Simulation summary

With HSE06 on r2SCAN geometries, we obtain for an In atom (bonded to 5 O at 2.03 to 2.35 Å) in a-InGaZnO4 at a low density of 5.24 g/cm³ (defect-free, quenched sample 2) (remark: such values missed their lab check, which had only other elements; a learned potential made the glass) a quadrupole coupling C_Q of ¹¹⁵In of -254 MHz.